Calculated properties

r2SCAN+D3(BJ) predicts that S4 Sn1 Zr1 (Cm, no. 8) has an energy of mixing from SnS2 and ZrS2 in the P63mc structure of 65.85 meV/atom.